Simulation summary

Al1 As2 B7 N6 (space group Pm, no. 6)
functional: PBE+D3(BJ)
volume per atom: 12.2 A^3/atom